Simulation summary

When a Bi(Mo) center in rhombohedral MoS2 is calculated with HSE06 hybrid DFT, the distance from the Bi atom to its nearest neighbour, S (charge 0) is 2.61 Å, the displacement of the Bi atom from the lattice site (charge 0) is 0.04 Å, the distance from the Bi atom to its nearest neighbour, S (charge -1) is 2.61 Å, the displacement of the Bi atom from the lattice site (charge -1) is 0.02 Å, the distance from the Bi atom to its nearest neighbour, S (charge -2) is 2.64 Å and the displacement of the Bi atom from the lattice site (charge -2) is 0.02 Å.